optB88-vdW//r²SCAN+rVV10 predicts that the reaction C-H* + RuO4 → C-(RuO4·H)* at a full inhibitor layer of acetic acid (bound by AcOH + OH* → C2H3O2* + H2O; 0.7 per nm²) on methylated a-SiO2 slab modeling SiOCH, bearing 2.8 Si-CH3 groups and 1.4 OH groups per nm² (1.45 nm² surface unit cell) (remark: not checked against measurements; one patch of a glass that a learned potential made; the slab may have a lower form) has an energy of the transition state with respect to the separated reactants of 0.64 eV, a ΔE‡ (from the adsorbed state) of 1.34 eV, a TS energy on the inhibited surface relative to that on the uninhibited surface, each at its best site of -0.05 eV and a ΔE_r for forming the adsorbed products from the non-interacting reactants of -0.82 eV. PBE0-D3(BJ) on r²SCAN+rVV10 geometries predicts that the reaction Si-O + HCl → Si-Cl + H-O of one molecule with one Si-O bond in phosphorus-doped oxide (PSG) with 1 P per 8 Si (Si32P4O74 cell) (for cleavage of one 1.63 Å bond selected for a low transition-state energy, where the attacked Si has 4 O neighbors and the departing O has 2 Si neighbors, with an Si–O–Si angle of 127°) (remark: the glass is a bond-switching model) has a calculated band gap at Γ of the host cell before the molecule is added of 7.93 eV, a calculated zone-centre energy gap of the cell before the neighbouring molecule reacts of 7.59 eV, a calculated E_g(Γ) at the transition state of 6.96 eV and a calculated Γ–Γ gap of the periodic cell in the product configuration of 7.66 eV.